Simulation summary

Compound  Space group  Theory  Remark  Result
cubic Laves phase Rh2Y (311) surface  -  r2SCAN  on (311), with the saddle 0.07 eV below the gas  activation barrier Ea for dissociative adsorption of N2(g) calculated with the r2SCAN functional 0.00 eV
GaCoY (101) surface  No. 62  r2SCAN  on (101), with the saddle 0.45 eV below the gas  activation barrier Ea for dissociative adsorption of N2(g) calculated with the r2SCAN functional 0.00 eV
CoLuSi (101) surface  No. 62  r2SCAN  on (101), with the saddle 0.73 eV below the gas  activation barrier Ea for dissociative adsorption of N2(g) calculated with the r2SCAN functional 0.00 eV
beta-Mn-type Al2Mo3C (110) surface  -  r2SCAN  on (110), with the saddle 0.37 eV below the gas  activation barrier Ea for dissociative adsorption of N2(g) calculated with the r2SCAN functional 0.00 eV
Co2MoHfSi2 (102) surface  No. 26  r2SCAN  on the HfSi side of (102), next to Co, Hf and Si  activation barrier Ea for dissociative adsorption of N2(g) calculated with the r2SCAN functional 0.12 eV
WTiC2 (10-10) surface  No. 194  r2SCAN  on (10−10), next to C and W  activation barrier Ea for dissociative adsorption of N2(g) calculated with the r2SCAN functional 0.35 eV; dissociation barrier of adsorbed N2 (r2SCAN) 1.50 eV; r2SCAN transition-state energy for N2 dissociation 0.35 eV; r2SCAN final-state (FS) energy of N2 split into neighbouring adsorbates -1.77 eV
Al2OsRu2Ti (11-20) surface  No. 164  r2SCAN  on (11−20), with the saddle 0.63 eV below the gas  activation barrier Ea for dissociative adsorption of N2(g) calculated with the r2SCAN functional 0.00 eV
GaCoSc (101) surface  No. 62  r2SCAN  on (101), with the saddle 0.71 eV below the gas  activation barrier Ea for dissociative adsorption of N2(g) calculated with the r2SCAN functional 0.00 eV